{"compound": "CaAuAs", "space_group": "P-6m2, No. 187", "method": "DFT (PBEsol)", "volume per atom [A^3/atom]": 22.2}
{"compound": "Mg3NP", "space_group": "Pm-3m, No. 221", "method": "HSE06 hybrid DFT", "computed band gap [eV]": 2.50}
{"compound": "silicon", "space_group": "P21/m, No. 11", "system": "at 8 GPa", "observed": "Si (Fd-3m) at ambient pressure: band gap = 1.17 eV (indirect)", "method": "r2SCAN0", "computed band gap [eV]": 1.49}
{"compound": "CsGaSe2", "space_group": "C2/c, No. 15", "method": "optB88-vdW", "E_f [eV per atom]": -1.03}
{"compound": "Ta2VCN2", "space_group": "Ama2, No. 40", "method": "r2SCAN meta-GGA", "volume per atom [A^3/atom]": 10.9}
{"compound": "LuCuNO", "space_group": "P4/mmm", "method": "HSE06 hybrid DFT", "DOS near E_F (about ±0.2 eV) [states/eV per atom]": 0.228, "mean Fermi velocity ⟨v_F⟩ [10⁵ m/s]": 5.716}
{"compound": "B2 ruthenium aluminide", "space_group": "Pm-3m, No. 221", "method": "WC", "DOS near E_F (about ±0.2 eV) [states/eV per atom]": 0.799, "mean Fermi velocity ⟨v_F⟩ [10⁵ m/s]": 5.548}
{"compound": "LaGaSe2", "space_group": "Pmn21, No. 31", "method": "HISS", "computed smallest direct gap [eV]": 2.529, "directionally averaged hole effective mass (harmonic mean) [m_e]": 0.354, "G_VRH [GPa]": 38.54, "polycrystalline Young's modulus (Hill) [GPa]": 95.28, "Voigt-Reuss-Hill Poisson ratio ν_VRH": 0.236, "polycrystalline P-wave velocity [km s⁻¹]": 4.271}